C3GeSi4 (space group Amm2), uniaxial [001] strain of -2%
functional: r2SCAN
cell volume per atom: 12.5 Å3/atom

AuSSbSe (space group R3m)
functional: PBE+D3
effective mass of electrons: 0.22 mₑ